With HSE06, we obtain for a substitutional P at the Si of a dangling bond backed by two N and one O, close to the interface between a Si₂N₂O overlayer and Si(001) (in the amorphous Si₂N₂O, 3.5 Å away from interface 1) (remark: one site in one model; not checked against measurements) a passivation reaction energy (negative if exothermic) exchanging atoms with black P and Si (Fermi level at mid-gap of Si) of 0.09 eV.
With HSE06, we obtain for a Si dangling bond (backed by three N) with P in place of the Si near the interface of SiO2 on Si3N4 (model 2) (in the amorphous Si₃N₄, 2.3 Å away from interface 1) (remark: one site in one model; not checked against measurements) a passivation reaction energy (negative if exothermic) exchanging atoms with black P and Si (Fermi level at mid-gap of amorphous Si3N4) of 0.19 eV.